formula; space group; functional; remark; result
Hg3TeS2; Cc; r2SCAN+rVV10; -; "density 7.75 g/cm³; energy above the convex hull of competing phases 43 meV atom⁻¹; energy of cohesion 1.99 eV/atom"
ZrCu(001) slab; Cm; the study of adsorption in BEEF-vdW (on RPBE's structures); -; BEEF-vdW ensemble spread of the O* binding energy 0.27 eV
Ba3AlAs3(001) slab; Cmce; r2SCAN+rVV10; -; surface energy 0.46 J/m2
terbium(III) telluride(010) slab; Fddd; band alignment in G0W0 (on r2SCAN's bands); 4f levels left out; "IP (G0W0) 5.93 eV; EA (G0W0, most stable surface) 4.32 eV"